Simulation summary

Formula & Symmetry & Theory & Computed VBM–CBM gap [eV] \\
\hline
Cr₂K₂HAsO₁₀ & P3₂ & HSE06 & 4.4 \\